First-principles data

| formula | space group | functional | result |
|---|---|---|---|
| Pb$_{3}$MgSe$_{4}$ | P4/mmm, No. 123 | GFN1-xTB (tight binding) | elastic stiffness coefficient c$_{44}$ 15.58 GPa; ν$_{H}$ 0.307; polycrystalline longitudinal sound velocity 4.040 km s⁻¹; aggregate shear-wave velocity V$_{S}$ 2.130 km s⁻¹; θ$_{D}$ from elastic constants 242.4 K |
| Ga$_{3}$Al$_{2}$BAs$_{6}$ | P3m1, No. 156 | PET-OMAD-S (machine-learned potential) | elastic stiffness coefficient c$_{44}$ 35.17 GPa; ν$_{H}$ 0.267; hardness (Vickers, empirical estimate) 6.001 GPa; polycrystalline longitudinal sound velocity 5.151 km s⁻¹; aggregate shear-wave velocity V$_{S}$ 2.904 km s⁻¹; θ$_{D}$ from elastic constants 347.3 K |
| CrPt$_{5}$ | P4/mmm, No. 123 | MACE-MPA-0 (machine-learned potential) | elastic stiffness coefficient c$_{44}$ 74.59 GPa; ν$_{H}$ 0.363; polycrystalline longitudinal sound velocity 4.168 km s⁻¹; aggregate shear-wave velocity V$_{S}$ 1.933 km s⁻¹; θ$_{D}$ from elastic constants 262.0 K |
| In$_{5}$As$_{4}$Sb | I$\bar{4}$, No. 82 | PET-OMat-S (machine-learned potential) | elastic stiffness coefficient c$_{44}$ 31.71 GPa; ν$_{H}$ 0.279; hardness (Vickers, empirical estimate) 3.569 GPa; polycrystalline longitudinal sound velocity 3.800 km s⁻¹; aggregate shear-wave velocity V$_{S}$ 2.104 km s⁻¹; θ$_{D}$ from elastic constants 222.2 K |